First-principles data

Task: estimate the PBE result for strontium zirconium niobium oxide (Sr2ZrNbO6) [P4/mmm].
Answer: unit cell dimension a 4.117 Å, lattice parameter c 8.242 Å, ρ_calc 5.413 g cm⁻³ and avg. NN distance r_NN 2.213 Å